Calculated properties

1. oxygen-vacancy–nitrogen complex near the interface of an amorphous HfO2 film on amorphous In3GaZn2O8, at a depth of 6.4 Å in amorphous In3GaZn2O8 from interface 1: HSE (remark: one site in one model; the glass itself may hold the carrier; includes a wider rearrangement of the stack; this method missed its lab check) transition level above valence band of amorphous In3GaZn2O8 (+2/0) 1.94 eV, transition level above valence band of amorphous In3GaZn2O8 (+2/-1) 1.87 eV